Calculated properties

Task: estimate the r2SCAN+rVV10 result for a surface O atom (bonded to 3 Ru, and to Al of the adsorbate; 0.1 Å above the adsorbate-free surface's top heavy atom) beside intact adsorbed AlMe2(OiPr) on Ru(0001)-(2×2) with 0.25 ML of O in hcp sites (adsorption density 0.99 nm⁻²).
Answer: shortest O-Ru bond distance 2.06 Å, longest O-Ru bond distance 2.11 Å and O–Al bond length to the adsorbate 1.86 Å